## gaseous AuCl(N2), name: chloro(dinitrogen)gold
r2SCAN-D4//ωB97X-D3(BJ) results
remark: not checked against measurements
vertical ionization energy: 10.12 eV
adiabatic ionization energy: 10.14 eV
vertical electron affinity: 0.33 eV
adiabatic electron affinity (the anion is in loosely held pieces): 0.87 eV
anion vertical detachment energy (the anion is in loosely held pieces): 2.59 eV

## gaseous AlH(iBu), name: hydrido(isobutyl)aluminium
r2SCAN-D4//ωB97X-D3(BJ) results
remark: not checked against measurements
vertical ionization energy: 7.18 eV
vertical electron affinity: 0.47 eV
adiabatic electron affinity: 0.90 eV
anion vertical detachment energy: 1.15 eV

## gaseous CH2F2, name: difluoromethane
r2SCAN-D4//ωB97X-D3(BJ) results
remark: this method's mean absolute error is over its lab check's limit
vertical ionization energy: 12.66 eV

## gaseous CoCp(CO)(NH3), name: ammine(carbonyl)(cyclopentadienyl)cobalt
PBE0-D3(BJ)//ωB97X-D3(BJ) results
remark: not checked against measurements; a ground state's spin is unsure
vertical ionization energy: 6.27 eV
adiabatic ionization energy: 5.85 eV
adiabatic electron affinity (the anion is in loosely held pieces): 0.55 eV

## gaseous AsOBr2, name: dibromooxoarsenic
CCSD(T)//ωB97X-D3(BJ) results
remark: not checked against measurements
vertical ionization energy: 9.98 eV
adiabatic ionization energy (the cation is rearranged): 8.99 eV
vertical electron affinity: 3.65 eV
adiabatic electron affinity: 4.26 eV
anion vertical detachment energy: 4.57 eV

## gaseous Al(nPr)Cl, name: chloro(propyl)aluminium
r2SCAN-D4//ωB97X-D3(BJ) results
remark: not checked against measurements
vertical ionization energy: 7.59 eV
vertical electron affinity: 0.90 eV
adiabatic electron affinity: 1.32 eV
anion vertical detachment energy: 1.65 eV

## gaseous NbCl5(OH2), name: aquapentachloroniobium
r2SCAN-D4//ωB97X-D3(BJ) results
remark: not checked against measurements
vertical ionization energy: 10.00 eV
adiabatic ionization energy: 9.58 eV
vertical electron affinity: 2.32 eV
adiabatic electron affinity: 2.82 eV
anion vertical detachment energy: 3.02 eV

## gaseous AsFBr2, name: dibromofluoroarsine
PBE0-D3(BJ)//ωB97X-D3(BJ) results
vertical ionization energy: 10.37 eV

## gaseous GaMe(nPr), name: methyl(propyl)gallium
ωB97M-V//ωB97X-D3(BJ) results
remark: not checked against measurements
vertical ionization energy: 6.79 eV
adiabatic ionization energy: 5.71 eV
vertical electron affinity: 0.54 eV
adiabatic electron affinity: 1.04 eV
anion vertical detachment energy: 1.32 eV

## gaseous HC3N, name: cyanoacetylene
ωB97M-V//ωB97X-D3(BJ) results
vertical ionization energy: 11.55 eV
adiabatic ionization energy: 11.38 eV
adiabatic electron affinity: 0.14 eV

## gaseous AlCl2(OiPr), name: dichloro(isopropoxo)aluminium
r2SCAN-D4//ωB97X-D3(BJ) results
remark: not checked against measurements
vertical ionization energy: 9.99 eV
adiabatic ionization energy: 9.49 eV
adiabatic electron affinity: 1.06 eV
anion vertical detachment energy: 2.44 eV

## gaseous InCl2(dmae), name: dichloro(2-dimethylaminoethoxo)indium
r2SCAN-D4//ωB97X-D3(BJ) results
remark: not checked against measurements
vertical ionization energy: 9.12 eV
adiabatic ionization energy (the cation is rearranged): 8.30 eV
adiabatic electron affinity: 1.34 eV
anion vertical detachment energy: 2.44 eV

## gaseous TeBr4, name: tellurium tetrabromide
ωB97M-V//ωB97X-D3(BJ) results
remark: not checked against measurements
vertical ionization energy: 9.47 eV
adiabatic ionization energy: 9.21 eV
vertical electron affinity: 2.15 eV
adiabatic electron affinity: 3.49 eV
anion vertical detachment energy: 4.43 eV

## gaseous CdBr, name: cadmium monobromide
r2SCAN-D4//ωB97X-D3(BJ) results
remark: not checked against measurements
vertical ionization energy: 8.62 eV
adiabatic ionization energy: 8.57 eV
vertical electron affinity: 2.03 eV
adiabatic electron affinity: 2.29 eV
anion vertical detachment energy: 2.60 eV

## gaseous Zr(MeCp)2Me, name: methylbis(methylcyclopentadienyl)zirconium
ωB97M-V//ωB97X-D3(BJ) results
remark: not checked against measurements
vertical ionization energy: 5.57 eV
adiabatic ionization energy: 5.57 eV
vertical electron affinity: 0.02 eV

## gaseous GeClI3, name: chlorotriiodogermane
r2SCAN-D4//ωB97X-D3(BJ) results
remark: this method's mean absolute error is over its lab check's limit
vertical ionization energy: 9.07 eV

## gaseous CoHCl2, name: dichlorohydridocobalt
PBE0-D3(BJ)//ωB97X-D3(BJ) results
remark: not checked against measurements
vertical ionization energy: 10.15 eV
adiabatic ionization energy (the cation is rearranged): 8.12 eV
vertical electron affinity: 2.44 eV
adiabatic electron affinity: 3.25 eV

## gaseous PMe, name: methylphosphorus
r2SCAN-D4//ωB97X-D3(BJ) results
remark: not checked against measurements
vertical ionization energy: 9.17 eV
adiabatic ionization energy: 8.96 eV
vertical electron affinity: 0.47 eV
adiabatic electron affinity: 0.55 eV
anion vertical detachment energy: 0.55 eV

## gaseous Ru(C2H4)(CO)2, name: dicarbonyl(ethylene)ruthenium
B2GP-PLYP-D3(BJ)//ωB97X-D3(BJ) results
remark: not checked against measurements
vertical ionization energy: 8.53 eV
adiabatic ionization energy: 7.54 eV
adiabatic electron affinity: 1.51 eV
anion vertical detachment energy: 3.04 eV

## gaseous TiCpCl3, name: trichloro(cyclopentadienyl)titanium
B2GP-PLYP-D3(BJ)//ωB97X-D3(BJ) results
remark: not checked against measurements
vertical ionization energy: 9.69 eV
adiabatic ionization energy: 9.31 eV
vertical electron affinity: 1.38 eV
adiabatic electron affinity: 1.89 eV
anion vertical detachment energy: 2.17 eV

## gaseous SiCl2(OH2), name: aquadichlorosilicon
B2GP-PLYP-D3(BJ)//ωB97X-D3(BJ) results
remark: not checked against measurements
vertical ionization energy: 9.13 eV
adiabatic ionization energy: 8.07 eV
adiabatic electron affinity (the anion is in loosely held pieces): 1.15 eV
anion vertical detachment energy (the anion is in loosely held pieces): 1.82 eV

## gaseous BiPh3, name: triphenylbismuth
ωB97M-V//ωB97X-D3(BJ) results
remark: not checked against measurements
vertical ionization energy: 8.12 eV
adiabatic ionization energy: 7.65 eV

## gaseous Si(CH2tBu)F3, name: trifluoro(neopentyl)silane
r2SCAN-D4//ωB97X-D3(BJ) results
remark: not checked against measurements
vertical ionization energy: 10.68 eV
adiabatic ionization energy (the cation is in loosely held pieces): 9.50 eV

## gaseous ReBr, name: rhenium monobromide
r2SCAN-D4//ωB97X-D3(BJ) results
remark: not checked against measurements; a ground state's spin is unsure
vertical ionization energy: 7.91 eV
adiabatic ionization energy: 7.61 eV
vertical electron affinity: 1.58 eV
adiabatic electron affinity: 1.61 eV